{"compound": "LaPt2Zn2", "space_group": "I4/mmm", "method": "PBEsol+SOC", "density of states within about 0.2 eV of the Fermi level [states/eV per atom]": 0.455}
{"compound": "Mn2Pd2Ni3", "space_group": "C2/m", "method": "LDA+SOC", "density of states within about 0.2 eV of the Fermi level [states/eV per atom]": 1.228, "largest spin moment on one atom [μB]": 3.296, "largest orbital moment on one atom, in size [μB]": 0.046}
{"compound": "Zr2LaCd3", "space_group": "P4/mmm", "system": "in the unit cell of Mg3LaZr2", "method": "BEEF-vdW", "density of states within about 0.2 eV of the Fermi level [states/eV per atom]": 1.110}
{"compound": "CoPt7", "space_group": "Fm-3m", "system": "+2% biaxial strain in the (001) plane", "method": "HISS", "remark": "doubtful", "density of states within about 0.2 eV of the Fermi level [states/eV per atom]": 0.441, "energy relative to the unstrained cell [meV/atom]": 11.01, "mean in-plane stress, positive in tension [GPa]": 5.234}
{"compound": "Au3SrBa", "space_group": "Amm2", "system": "external pressure of 6 GPa", "method": "SCAN", "density of states within about 0.2 eV of the Fermi level [states/eV per atom]": 0.416}
{"compound": "FeCr2", "space_group": "P-3m1", "method": "MVS", "density of states within about 0.2 eV of the Fermi level [states/eV per atom]": 0.713, "mean Fermi velocity [10⁵ m/s]": 3.630, "spin polarisation near the Fermi level [%]": 39.00, "largest spin moment on one atom [μB]": 2.577}
{"compound": "gray As", "space_group": "R-3m", "system": "at 0.5 GPa", "method": "PBEsol+D3(BJ)", "density of states within about 0.2 eV of the Fermi level [states/eV per atom]": 0.091}
{"compound": "GaMnNi2", "space_group": "Fm-3m", "measured": "ordered moment = 2.74 μB (L2_1, for Mn, extrapolated to 0 K, polarised neutron scattering)", "method": "GGA-PBEsol", "density of states within about 0.2 eV of the Fermi level [states/eV per atom]": 0.675, "mean Fermi velocity [10⁵ m/s]": 4.183, "spin polarisation near the Fermi level [%]": -31.51, "largest spin moment on one atom [μB]": 3.205}